{"formula": "clean Cu(111) surface", "case": "reaction SiH2(NEt2)2 → C8H21N2Si* + H* (by C-H scission; SiH2(NEt2)2 = bis(diethylamino)silane) at a full inhibitor layer of aniline (bound by aniline → C6H6N* + ½ H2; 5.4 per nm²), less one molecule per cell,, supercell area of 1.48 nm²", "xc": "r²SCAN+rVV10", "remark": "not checked against measurements", "transition-state energy (relative to the separated reactants) [eV]": 1.60, "activation barrier (from the adsorbed state) [eV]": 2.18, "shift of the transition-state energy by the inhibitor (inhibited less uninhibited surface, each at its best site) [eV]": 2.35, "reaction energy (from the separated reactants to the adsorbed products) [eV]": 1.11}
{"formula": "TiN(100) (clean surface)", "case": "reaction Mo(CO)6 → Mo(CO)5* + CO* at a full inhibitor layer of butanoic acid (bound by nPrCOOH → C4H7O2* + ½ H2; 5.6 per nm²), less one molecule per cell,, supercell area of 1.78 nm²", "xc": "rev-vdW-DF2//r²SCAN+rVV10", "remark": "not checked against measurements; from a constrained structure, not a true saddle", "transition-state energy (relative to the separated reactants) [eV]": 1.53, "activation barrier (from the adsorbed state) [eV]": 1.85, "shift of the transition-state energy by the inhibitor (inhibited less uninhibited surface, each at its best site) [eV]": 2.11}
{"formula": "clean Ru(0001) surface", "case": "reaction [C4H10Si]* + Ru(tmm)(CO)3 → [C4H10Si]Ru(tmm)(CO)2* + CO (Ru(tmm)(CO)3 = tricarbonyl(trimethylenemethane)ruthenium) at a full inhibitor layer of butylsilane (bound by SiH3(nBu) → SiC4H10* + H2; 6.3 per nm²), supercell area of 1.57 nm²", "xc": "rev-vdW-DF2//r²SCAN+rVV10", "remark": "not checked against measurements; from a constrained structure, not a true saddle; the reference layer relaxed to a lower form", "transition-state energy (relative to the separated reactants) [eV]": 9.18, "activation barrier (from the adsorbed state) [eV]": 9.49}
{"formula": "clean Mo(110) surface", "case": "reaction MoO2Cl2 → MoO2Cl* + Cl* at a full inhibitor layer of (dimethylamino)dimethyl(octyl)silane (bound by SiMe2(nOct)(NMe2) → SiC12H28N* + ½ H2; 2.6 per nm²), supercell area of 1.54 nm²", "xc": "optB88-vdW//r²SCAN+rVV10", "remark": "not checked against measurements; the inhibitors move aside, over an unknown barrier; the top may be a constrained point on the way into the layer", "transition-state energy (relative to the separated reactants) [eV]": 0.68}
{"formula": "clean distorted cubic-phase TaN(100)", "case": "reaction MoCl5 → MoCl4* + Cl* at a full inhibitor layer of (dimethylamino)trimethylsilane (bound by SiMe3(NMe2) → SiC5H14N* + ½ H2; 1.9 per nm²), less one molecule per cell,, supercell area of 1.54 nm²", "xc": "optB88-vdW//r²SCAN+rVV10", "remark": "not checked against measurements; its electronic state is in doubt; the ideal slab's distortion is peculiar to this cell", "transition-state energy (relative to the separated reactants) [eV]": -6.43, "activation barrier (from the adsorbed state) [eV]": 0.69, "shift of the transition-state energy by the inhibitor (inhibited less uninhibited surface, each at its best site) [eV]": 0.31, "reaction energy (from the separated reactants to the adsorbed products) [eV]": -7.24}
{"formula": "Si(100)-(2×1), with one OH and one H on each dimer, and every OH on the same side of the row", "case": "reaction Si-H* + RuCp2 → Si-Ru(C5H5)* + CpH (with further changes of bonds; RuCp2 = bis(cyclopentadienyl)ruthenium), 1.18 nm² cell", "xc": "HSE06-D3(BJ)//r²SCAN+rVV10 with a ωB97M-V cluster correction", "remark": "r2SCAN+rVV10 missed its lab check on barriers", "transition-state energy (relative to the separated reactants) [eV]": 1.99}
{"formula": "clean W(110) surface", "case": "reaction [C4H9S]* + HfCp(OMe)3 → OMe* + [C4H9S]Hf(C5H5)(OMe)2 (HfCp(OMe)3 = (cyclopentadienyl)trimethoxohafnium) at a full inhibitor layer of butanethiol (bound by BuSH → C4H9S* + ½ H2; 6.1 per nm²), supercell area of 1.48 nm²", "xc": "optB88-vdW//r²SCAN+rVV10", "remark": "not checked against measurements; an inhibitor lifts off the surface, over an unknown barrier; from a constrained structure, not a true saddle", "transition-state energy (relative to the separated reactants) [eV]": 6.34, "activation barrier (from the adsorbed state) [eV]": 6.93}
{"formula": "amorphous HfO2 with 6.7 OH per nm²", "case": "reaction HfCl4 → HfCl3* + Cl* at a full inhibitor layer of benzoic acid (bound by PhCOOH + OH* → C7H5O2* + H2O; 5.0 per nm²), less one molecule per cell,, 1.19 nm² cell", "xc": "r²SCAN+rVV10", "remark": "not checked against measurements; one patch of a glass that a learned potential made; the top may be a constrained point on the way into the layer", "transition-state energy (relative to the separated reactants) [eV]": 0.17, "shift of the transition-state energy by the inhibitor (inhibited less uninhibited surface, each at its best site) [eV]": 2.45}
{"formula": "amorphous SiO2 with 4.1 OH per nm²", "case": "reaction RuCpEt(CO)2 → Ru(C5H5)Et(CO)* + CO (RuCpEt(CO)2 = dicarbonyl(cyclopentadienyl)(ethyl)ruthenium) at a full inhibitor layer of bis(dimethylamino)dimethylsilane (bound by SiMe2(NMe2)2 + H* → SiC4H12N* + C2H7N; 2.1 per nm²), less one molecule per cell,, 1.45 nm² cell", "xc": "r²SCAN+rVV10", "remark": "not checked against measurements; from a constrained structure, not a true saddle; one patch of a glass that a learned potential made; the reference layer relaxed to a lower form; the slab has a lower form", "transition-state energy (relative to the separated reactants) [eV]": 1.91, "activation barrier (from the adsorbed state) [eV]": 2.68, "shift of the transition-state energy by the inhibitor (inhibited less uninhibited surface, each at its best site) [eV]": 0.57}
{"formula": "clean Co(0001) surface", "case": "reaction Ru(acac)3 → Ru(acac)2* + acac* (Ru(acac)3 = tris(acetylacetonato)ruthenium), supercell area of 1.47 nm²", "xc": "r²SCAN+rVV10", "remark": "this method missed its lab check on barriers; from a constrained structure, not a true saddle", "transition-state energy (relative to the separated reactants) [eV]": -2.54}
{"formula": "a-Al2O3 with an OH site density of 7.2 sites/nm²", "case": "reaction MoCl5 → MoCl4* + Cl* at a full inhibitor layer of phenylphosphonic acid (bound by PhPO3H2 + OH* → PC6H6O3* + H2O; 3.6 per nm²), less one molecule per cell,, supercell area of 1.11 nm²", "xc": "rev-vdW-DF2//r²SCAN+rVV10", "remark": "not checked against measurements; an unconfirmed saddle; one patch of a glass that a learned potential made; the reference layer relaxed to a lower form; the slab has a lower form", "transition-state energy (relative to the separated reactants) [eV]": 1.10, "activation barrier (from the adsorbed state) [eV]": 1.95, "shift of the transition-state energy by the inhibitor (inhibited less uninhibited surface, each at its best site) [eV]": 2.51}
{"formula": "native oxide of molybdenum, modeled as amorphous MoO3 with 4.1 OH per nm²", "case": "reaction [C4H12NSi]* + Ru(tmm)(CO)3 → [C4H12NSi]Ru(tmm)(CO)2* + CO (Ru(tmm)(CO)3 = tricarbonyl(trimethylenemethane)ruthenium) at a full inhibitor layer of bis(dimethylamino)dimethylsilane (bound by SiMe2(NMe2)2 + H* → SiC4H12N* + C2H7N; 2.0 per nm²), supercell area of 1.46 nm²", "xc": "HSE06-D3(BJ)//r²SCAN+rVV10", "remark": "not checked against measurements; an unconfirmed saddle; one patch of a glass that a learned potential made", "transition-state energy (relative to the separated reactants) [eV]": 1.28, "activation barrier (from the adsorbed state) [eV]": 1.82}